First-principles data

We ran HSE06 on Gd2V2O7(001) in C2, #5 (terminated by V over O, from the bulk band edges) and found that its valence band maximum below the vacuum level is 5.04 eV.